Calculated properties

pyrite-type GeN2 (No. 205), -3% uniaxial strain along [111], other dimensions held / GW (G0W0@r²SCAN) / computed band gap 4.37 eV
YNbCN (No. 187) / PET-MAD-S 1.6 (machine-learned potential) / elastic constant C44 125.6 GPa / Poisson's ratio (Hill average) 0.227 / longitudinal speed of sound in a polycrystal 7.470 km/s / transverse speed of sound in a polycrystal 4.442 km/s / elastic Debye temperature 625.8 K
MgLa2CrO6 (No. 148) / r2SCAN / density 6.369 g/cm³ / mean distance to the nearest neighbour 2.028 Å / lattice constant a 5.530 Å / lattice constant c 13.29 Å / mean distance from the Cr site to its 6 nearest neighbours 1.915 Å
NaNbWO6 (No. 113), -1% biaxial strain in the (001) plane / HSE06 / lattice constant a 4.691 Å / lattice constant c 10.07 Å / density 5.934 g/cm³ / mean distance to the nearest neighbour 1.896 Å / shortest distance from Nb to its first shell of neighbours 1.886 Å / longest distance from Nb to its first shell of neighbours 2.054 Å